DFT results

| Compound | Symmetry | Case | Functional | Substitution energy [eV] |
|---|---|---|---|---|
| hexagonal zirconium monotelluride | #187 | Cd substituting for Zr (CdZr), 1 out of 18 | PET-OMAD-S (machine-learned potential) | 2.34 |